Calculated properties

Al1 Ga4 In3 Sr2 in P-4m2
functional: DFT-r2SCAN
formation energy per atom: -0.39 eV atom⁻¹

LaMg4Cu2 in P42/mnm
functional: DFT-r2SCAN
formation energy per atom: -0.11 eV atom⁻¹